Simulation summary

Formula; System; Theory; Remark; Infrared intensity (per cell, field normal to the surface) [km/mol]
α-cristobalite SiO2(101) surface with 4.9 single silanol groups per nm²; band of the O-H stretch of OH bonded to Si (one mode per cell) at the reacting site before the step Si-O-H* + HfCl4 → Si-O-HfCl3* + HCl (earlier: SiCl4 binds at O-H and loses Cl as HCl, then H2O replaces the grafted group's Cl with OH, releasing HCl (three times)), 1.6 nm² cell; PBEsol; not checked against measurements; 81